Compound	Symmetry	System	Method	Energy of substitution [eV]
fergusonite NbO4Y	C2/c, #15	hafnium dopant on a niobium site, 1 in every 4 substituted	PBEsol	0.77
CaIrInGa2Al	Pmma	Na substituting for Ca, 1 in 4	PET-OMAD-S (machine-learned potential)	1.43